Calculated properties

| Crystal | Symmetry | Method | Result |
|---|---|---|---|
| Ba₂PtSn₆ | #164 | r²SCAN | mean specific surface energy of the Wulff polyhedron 0.43 J m⁻²; Wulff area ratio A_{hkl}/A_total for the dominant form 45 %; equilibrium morphology flatness 1; elongation of the equilibrium morphology 1.61; equilibrium morphology sphericity 0.93; formation energy of a 5 nm nanoparticle -0.476 eV atom⁻¹ |
| Sr₄Hg₃Sb | #139 | r²SCAN | net spin moment 0.00 μ_B/atom |